Simulation summary

initially bare Cu(110), then modified (added Br: 11.2 per nm²), recoil ejection of Br from the surface, kick along the outward normal to the Br atom, which has 2 Br-Cu bonds to the surface and is outermost, 0.72 nm² cell at 0 K, one trajectory after a recoil of 4.446 eV
functional: r2SCAN molecular dynamics
peak restoring force on Br: 1.96 eV/Å
vertical distance risen by Br at the point of strongest force: 0.97 Å
θ_exit (from the surface normal, as the Br comes clear): 27 deg
in-plane kinetic energy of Br on leaving the surface: 0.11 eV
kinetic energy in the slab upon escape of the bromine atom: 0.51 eV
maximum substrate atom displacement at the moment of Br escape: 0.75 Å